Simulation summary

cubic Y2O3 (space group Ia-3), Ge on Y's site, charge 0, spin 1/2, on the Y site with 6 O at a mean 2.28 Å, about C3 symmetry, nucleus: Y with 6 O at 2.18 to 2.36 Å, 4.22 Å from the atom with the most spin, mean of 3 alike / HSE06 hybrid DFT (remark: this charge is never the stable one; the isotropic part lacks core polarization) / smallest-magnitude principal component of A(⁸⁹Y): -0.23 MHz / ⁸⁹Y HFC principal value (middle in magnitude): -0.28 MHz / yttrium-89 principal hyperfine coupling of greatest magnitude: -0.51 MHz